DFT results

At the PBEsol on HSE06 geometries level, an interstitial Ti atom (Ti_i) in 4H-SiC (4H polytype, charge +2, spin 1, about C3v symmetry, nucleus: Si with 4 C at 1.78 to 2.05 Å and 1 Ti at 2.22 Å, 2.22 Å from the atom with the most spin, mean of 3 alike) (remark: the isotropic part lacks core polarization) shows an A_iso(²⁹Si) of -11.1 MHz and a b(²⁹Si) (A∥ = a + 2b) of -2.91 MHz.

According to HSE, an interstitial Ta atom (Ta_i) in β-Si3N4 (charge +2, spin 3/2, about S6 symmetry, nucleus: Si with 4 N at 1.73 to 1.74 Å, 5.76 Å from the atom with the most spin, mean of 6 alike) (remark: the isotropic part lacks core polarization) has an A_iso(²⁹Si) of -0.32 MHz and a b(²⁹Si) (A∥ = a + 2b) of -0.10 MHz.

According to PBEsol on HSE06 geometries, the Zn–Sb complex (Zn_Si–Sb_Si) in diamond cubic Si (charge 0, spin 1/2, about Cs symmetry, nucleus: Si with 4 Si at 2.35 to 2.36 Å, 3.79 Å from the atom with the most spin, mean of 2 alike, the higher in isotropic coupling's size of 2 such) (remark: probably depends on the cell's size; the isotropic part lacks core polarization) has an A_iso(²⁹Si) of -5.20 MHz and a b(²⁹Si) (A∥ = a + 2b) of -2.40 MHz.

According to PBEsol on HSE06 geometries, Al on Si's site next to B on Si's site in α-quartz SiO2 (P3221) (charge -1, spin 1/2, about C1 symmetry, nucleus: Si with 4 O at 1.60 to 1.62 Å, 3.61 Å from the atom with the most spin) (remark: HSE06, which gave the structure, may spread the hole too far; the isotropic part lacks core polarization) has an A_iso(²⁹Si) of 5.18 MHz and a b(²⁹Si) (A∥ = a + 2b) of -0.68 MHz.

According to PBEsol on HSE06 geometries, a silicon–germanium divacancy (V_Si–V_Ge) in zinc-blende SiGe (F-43m) (an ordered alloy, charge -3, spin 1/2, about C1 symmetry, nucleus: Si with 4 Ge at 2.41 to 2.45 Å, 5.69 Å from the atom with the most spin) (remark: sensitive to the k-mesh; the isotropic part lacks core polarization) has an A_iso(²⁹Si) of -23.7 MHz and a b(²⁹Si) (A∥ = a + 2b) of -3.79 MHz.

According to DD-PBE0 on HSE06 geometries, the H–vacancy complex (H_i–V_N) in sinoite (Si2N2O) (charge -1, spin 1/2, about C1 symmetry, nucleus: Si with 1 O at 1.68 Å, 2 N at 1.78 to 1.80 Å and 1 Si at 2.52 Å, 2.69 Å from the atom with the most spin) (remark: this charge is never the stable one; the isotropic part lacks core polarization) has an A_iso(²⁹Si) of -67.7 MHz and a b(²⁹Si) (A∥ = a + 2b) of -17.9 MHz.